r2SCAN gives Ni at the (11-21)[1-100] symmetric tilt grain boundary in hcp Ru (substituting for Ru, 2.39 solute atoms per nm²) a shortest nickel-ruthenium distance of 2.50 Å, a net Bader charge of the Ni solute atom of 0.03 e and a GB expansion along the plane normal, referenced to the clean GB of -0.04 Å.